{"formula": "a-HfO2 slab with 6.7 surface OH per nm²", "case": "reaction O-H* + HfCp(NMe2)3 → O-Hf(C5H5)(NMe2)2* + HNMe2 (HfCp(NMe2)3 = (cyclopentadienyl)tris(dimethylamido)hafnium) at a full inhibitor layer of aniline (bound by aniline + OH* → C6H6N* + H2O; 4.2 per nm²), less one molecule per cell,, 1.19 nm² cell, gas at 10 Pa", "xc": "transition-state theory on optB88-vdW//r2SCAN+rVV10", "remark": "not checked against measurements; a surface atom is drawn up, over an unknown barrier; an unconfirmed saddle; one patch of a glass that a learned potential made; with estimated vibrations", "log10 of the net rate per site in s⁻¹, ignoring competing reactions (150 °C)": -9.4, "log10 of the net rate per site in s⁻¹, ignoring competing reactions (250 °C)": -8.6, "log10 of the net rate per site in s⁻¹, ignoring competing reactions (350 °C)": -8.0}
{"formula": "methylated amorphous SiO2 (a model of SiOCH), with 2.8 Si-CH3 and 1.4 OH per nm²", "case": "reaction O-H* + Ru(EtCp)2 → O-Ru(EtCp)* + EtCpH (Ru(EtCp)2 = bis(ethylcyclopentadienyl)ruthenium) at a full inhibitor layer of acetic acid (bound by AcOH + OH* → C2H3O2* + H2O; 0.7 per nm²), 1.45 nm² cell, gas at 10 Pa", "xc": "transition-state theory on rev-vdW-DF2//r2SCAN+rVV10", "remark": "not checked against measurements; one patch of a glass that a learned potential made; the slab may have a lower form; with estimated vibrations", "log10 of the net rate per site in s⁻¹, ignoring competing reactions (150 °C)": -24.9, "log10 of the net rate per site in s⁻¹, ignoring competing reactions (250 °C)": -19.4, "log10 of the net rate per site in s⁻¹, ignoring competing reactions (350 °C)": -15.6}
{"formula": "amorphous Si3N4 with surface densities of 4.3 NH2 and 4.3 NH per nm²", "case": "reaction N-H* + Ru(EtCp)2 → N-Ru(EtCp)* + EtCpH (Ru(EtCp)2 = bis(ethylcyclopentadienyl)ruthenium) at a full inhibitor layer of CF3COOH (bound by CF3COOH + NH2* → C2O2F3* + NH3; 3.4 per nm²), 1.16 nm² cell, gas at 10 Pa", "xc": "transition-state theory on ωB97M-V//r2SCAN+rVV10", "remark": "not checked against measurements; its edge-sharing tetrahedra may be unusually reactive; one patch of a glass that a learned potential made; the slab has a lower form; with estimated vibrations", "log10 of the net rate per site in s⁻¹, ignoring competing reactions (150 °C)": -42.5, "log10 of the net rate per site in s⁻¹, ignoring competing reactions (250 °C)": -34.6, "log10 of the net rate per site in s⁻¹, ignoring competing reactions (350 °C)": -29.3}
{"formula": "clean (0001) facet of Ru", "case": "reaction HfCp(OMe)3 → C8H13HfO3* + H* (by C-H scission; HfCp(OMe)3 = (cyclopentadienyl)trimethoxohafnium) at a full inhibitor layer of (dimethylamino)trimethylsilane (bound by SiMe3(NMe2) → SiC5H14N* + ½ H2; 1.9 per nm²), 1.57 nm² cell, gas at 10 Pa", "xc": "transition-state theory on r2SCAN+rVV10", "remark": "not checked against measurements; assumes that the H is carried off; the inhibitors move aside, over an unknown barrier; with estimated vibrations", "log10 of the net rate per site in s⁻¹, ignoring competing reactions (150 °C)": -10.3, "log10 of the net rate per site in s⁻¹, ignoring competing reactions (250 °C)": -9.5, "log10 of the net rate per site in s⁻¹, ignoring competing reactions (350 °C)": -8.9}
{"formula": "clean TiN (100) facet", "case": "reaction [C4H10N]* + Ru(tmm)(CO)3 → [C4H10N]Ru(tmm)(CO)2* + CO (Ru(tmm)(CO)3 = tricarbonyl(trimethylenemethane)ruthenium) at a full inhibitor layer of butylamine (bound by BuNH2 → C4H10N* + ½ H2; 5.6 per nm²), less one molecule per cell,, 1.78 nm² cell, gas at 10 Pa", "xc": "transition-state theory on rev-vdW-DF2//r2SCAN+rVV10", "remark": "not checked against measurements; a higher saddle may lie on the way; a spectator ligand has slipped on or left its metal; an unconfirmed saddle; its electronic state is in doubt; the separated products may be too high; with estimated vibrations", "log10 of the net rate per site in s⁻¹, ignoring competing reactions (150 °C)": -26.1, "log10 of the net rate per site in s⁻¹, ignoring competing reactions (250 °C)": -21.6, "log10 of the net rate per site in s⁻¹, ignoring competing reactions (350 °C)": -18.6}
{"formula": "clean (110) facet of W", "case": "reaction MoCp2H2 → C10H11Mo* + H* (by C-H scission; MoCp2H2 = bis(cyclopentadienyl)dihydridomolybdenum) at a full inhibitor layer of (dimethylamino)trimethylsilane (bound by SiMe3(NMe2) → SiC5H14N* + ½ H2; 2.0 per nm²), 1.48 nm² cell, gas at 10 Pa", "xc": "transition-state theory on r2SCAN+rVV10", "remark": "not checked against measurements; from a constrained structure, not a true saddle; other bonds change too; the inhibitors move aside, over an unknown barrier; the top may be a constrained point on the way into the layer; with estimated vibrations", "log10 of the net rate per site in s⁻¹, ignoring competing reactions (150 °C)": -16.1, "log10 of the net rate per site in s⁻¹, ignoring competing reactions (250 °C)": -13.2, "log10 of the net rate per site in s⁻¹, ignoring competing reactions (350 °C)": -11.2}
{"formula": "a-Al2O3 slab with 7.2 surface OH per nm²", "case": "reaction [CHO2]* + MoCl5 → Cl* + [CHO2]MoCl4* at a full inhibitor layer of HCOOH (bound by HCOOH + OH* → CHO2* + H2O; 4.5 per nm²), less one molecule per cell,, 1.11 nm² cell, gas at 10 Pa", "xc": "transition-state theory on r2SCAN+rVV10", "remark": "not checked against measurements; one patch of a glass that a learned potential made; other bonds change too; the product can fall back, so it assumes a further step that takes 1 s; the slab has a lower form; with estimated vibrations", "log10 of the net rate per site in s⁻¹, ignoring competing reactions (250 °C)": -13.1, "log10 of the net rate per site in s⁻¹, ignoring competing reactions (400 °C)": -12.3, "log10 of the net rate per site in s⁻¹, ignoring competing reactions (550 °C)": -12.5}
{"formula": "clean (111) facet of Cu", "case": "reaction Hf(NMe2)4 → C8H23HfN4* + H* (by C-H scission; Hf(NMe2)4 = tetrakis(dimethylamido)hafnium) at a full inhibitor layer of diethyl sulfide (bound by Et2S → C4H9S* + ½ H2; 2.7 per nm²), 1.48 nm² cell, gas at 10 Pa", "xc": "transition-state theory on optB88-vdW//r2SCAN+rVV10", "remark": "not checked against measurements; a product has no bond to the surface, and might desorb; assumes that the H is carried off; the inhibitors move aside, over an unknown barrier; with estimated vibrations", "log10 of the net rate per site in s⁻¹, ignoring competing reactions (150 °C)": -16.0, "log10 of the net rate per site in s⁻¹, ignoring competing reactions (250 °C)": -13.9, "log10 of the net rate per site in s⁻¹, ignoring competing reactions (350 °C)": -12.5}
{"formula": "a-WO3 with 4.1 OH/nm² (W native oxide model)", "case": "reaction MoCl5 → MoCl4* + Cl*, 1.46 nm² cell, gas at 10 Pa", "xc": "transition-state theory on r2SCAN+rVV10", "remark": "this method missed its lab check on sticking probabilities; one patch of a glass that a learned potential made; the product can fall back, so it assumes a further step that takes 1 s; the saddle may be that of another motion; with estimated vibrations", "log10 of the net rate per site in s⁻¹, ignoring competing reactions (150 °C)": -3.0, "log10 of the net rate per site in s⁻¹, ignoring competing reactions (250 °C)": -3.6, "log10 of the net rate per site in s⁻¹, ignoring competing reactions (350 °C)": -5.2, "log10 of the net rate per site in s⁻¹, ignoring competing reactions (450 °C)": -6.3}